Calculated properties

compound & space group & theory & ΔHf [eV per atom] \\
\hline
Cd9Ag2Ca & #141 & DFT-r2SCAN & -0.15 \\
ZrSrN2 & #166 & DFT-r2SCAN & -1.56 \\
FeSbO4 & #109 & r²SCAN+U & -1.69 \\
La4AsTe7 & #115 & r²SCAN+rVV10 & -1.60 \\